LDA run on Y₄Co₂Pt₂BC in I4/mmm (remark: doubtful: it includes the strain energy of another functional's geometry) finished: mixing energy relative to Y₂CoPtC and Y₂CoPtB in the P4/mmm structure = 4.909 meV/atom